crystal  space group  theory  magnetic moment [Bohr magnetons per atom]
Zr2Ga  I4/mcm  DFT (r2SCAN)  0.00
Cr2SiO4  Fddd  r2SCAN+U  0.00
Li8Bi2Te  Immm  DFT (r2SCAN)  0.00
In3AsTe3  Cm  r2SCAN+rVV10  0.00